Al<sub>5</sub>P<sub>3</sub>AsSb in R3m by r2SCAN → electron effective mass m* 0.34 mₑ
Hf<sub>5</sub>Ge<sub>3</sub>N in P6<sub>3</sub>/mcm, C<sub>i</sub><sup>×</sup> center, 36-atom cell, from the pure elements by r2SCAN → defect formation energy 1.83 eV
Hf<sub>2</sub>Te(100) slab in C2/m, 22.6 Å film by HSE06 → density of states within about 0.2 eV of the Fermi energy 0.446 states/eV per atom
Hf2Co2Au in P4/mbm, (100) surface, 3.5 Å film by PBEsol → surface energy σ 2.12 J m⁻²
V12CuGe3 in Pmmm, neutral Cu-on-V antisite (site 3 of 5), 32-atom cell by optB86b-vdW → density of states within about 0.4 eV of the Fermi energy 1.221 states/eV per atom
PuPt2Si2 in P4/nmm, (100) surface, 8.4 Å film by SOGGA (remark: not the ground state) → work function 4.26 eV
L12 CrPt3 in Pm-3m, Zr substituting for Pt, 1 in 24 by HSE06 (remark: doubtful) → total spin magnetic moment of the cell 29.58 μ_B
LiBa5Nb4O15 in R-3m, neutral Nb interstitial, 25-atom cell by r2SCAN → density of states within about 0.4 eV of the Fermi energy 0.281 states/eV per atom
Sc2S3 in P-3m1 by r2SCAN+D3(BJ) → ΔE<sub>f</sub> -2.20 eV per atom [expt.: Sc2S3 (Fddd): formation enthalpy -1171.5 kJ/mol (298 K)]
AgTeO3 in C2/m by OFR2 → theoretical bandgap 0.00 eV
Hf4AlC2Te in P-6m2, (11-20) surface, 5.0 Å film by PBEsol → work function 3.81 eV
Np2Ni2In in P4/mbm, Ga substituting for In, 1 in 6 by HSE06 (remark: not the ground state) → density of states within about 0.4 eV of the Fermi energy 0.526 states/eV per atom, spin polarization near E<sub>F</sub> 12.95 %, total spin magnetic moment of the cell 47.7 μ_B, highest spin magnetic moment among all atomic sites 3.553 μ_B
TiRh<sub>4</sub>Zn<sub>2</sub>Ge in P4/mmm, Al<sub>Ge</sub> center, 1 in 4 by r2SCAN+SOC (remark: doubtful: it includes the strain energy of another functional's geometry) → substitutional energy -1.50 eV
La<sub>3</sub>Ti<sub>4</sub>O<sub>12</sub> in Amm2, Vac<sub>O</sub><sup>×</sup> center (site 4 of 5), 38-atom cell, from the pure elements by r2SCAN+D3(BJ) → defect formation energy 6.58 eV
A15 V3Au in Pm-3n, As substituting for Au, 1 in 8 by SevenNet-0 (machine-learned potential) → substitutional energy -1.84 eV
Ni2Se3 in R-3c, (0001) surface, 5.2 Å film by HSE06 (remark: doubtful: the cells may be in different spin or electronic states, so their differences needn't come from the stated change) → work function 5.88 eV
RbInSe<sub>2</sub> in C2/m by HSE06 → electron effective mass m* 0.16 mₑ
La<sub>3</sub>NTeSe(110) slab in P2<sub>1</sub>/m, 11.4 Å film by PBEsol → surface energy σ 0.74 J m⁻²
CoTi<sub>2</sub>Si<sub>2</sub>(100) slab in P4/mbm, 11.8 Å film by r2SCAN → mean NN distance 2.380 angstrom, film thickness (nucleus to nucleus) 10.88 angstrom, shortest interatomic contact 2.228 angstrom
B2 CoGa, Ca<sub>Ga</sub> center, 25% Ca by optB88-vdW → density of states within about 0.4 eV of the Fermi energy 0.599 states/eV per atom
Nb<sub>3</sub>B<sub>2</sub> in P4/mbm, Ge<sub>Nb</sub> center (6-fold site), 1 in 18 by PET-OMat-S (machine-learned potential) → substitutional energy 3.08 eV
Rh<sub>3</sub>Ni<sub>2</sub>Pt<sub>2</sub> in Cmcm by PET-OMat-S (machine-learned potential) → shear sound speed (polycrystalline) 2.643 km s⁻¹, Debye temperature Θ<sub>D</sub> from the average sound velocity 367.7 K
Ba2ThCu2Se5 in C2/m by MS-B86bl → theoretical bandgap 0.99 eV
AuInTe<sub>2</sub>(100) slab in P2<sub>1</sub>, 13.7 Å film by HSE06 → EA 4.57 eV
Ba<sub>4</sub>Rh<sub>2</sub>AgAuN<sub>2</sub> in I4/mmm by optB88-vdW → ΔE<sub>f</sub> -0.64 eV per atom
Sc<sub>3</sub>HfCu<sub>2</sub>(110) slab in P4/mmm, 4.5 Å film by r2SCAN → surface energy σ 1.31 J m⁻²
rock-salt SrS in Fm-3m, (001) surface, 9.0 Å film by r2SCAN → surface energy σ 0.46 J m⁻²
Sc<sub>2</sub>Ag<sub>3</sub> in I4/mmm by HISS → density of states within about 0.4 eV of the Fermi energy 0.448 states/eV per atom
MgS<sub>2</sub>(001) slab in Pa-3, 6.1 Å film by LAK → IP 6.03 eV
Sc4FeRh3 in I4/mmm, neutral Sc-on-Rh antisite (site 2 of 2), 32-atom cell, from the pure elements by optB86b-vdW (remark: doubtful: it includes the strain energy of another functional's geometry) → defect formation energy 2.80 eV
Al6P5Sb in P3m1, S substituting for P (site 5 of 5), 1 in 15 by r2SCAN → a-axis lattice constant 3.945 angstrom, cell parameter along the c axis 19.36 angstrom, average distance from the impurity site to the 4 nearest atoms 2.448 angstrom, relative change in volume per atom -0.340 %
CdZn<sub>3</sub>Se<sub>3</sub>Te in P3m1 by PBEsol → elastic constant C<sub>44</sub> 17.43 GPa, VRH Poisson's ratio 0.331, longitudinal sound speed in the polycrystalline material 3.865 km s⁻¹, shear sound speed (polycrystalline) 1.944 km s⁻¹, Debye temperature Θ<sub>D</sub> from the average sound velocity 221.8 K